Calculated properties

r²SCAN with HSE06 band edges predicts that the O self-interstitial in MgPd₂PtO₆ (Cmmm) (remark: further charges may be stable) has a transition level above valence band (+2/0) of 0.05 eV.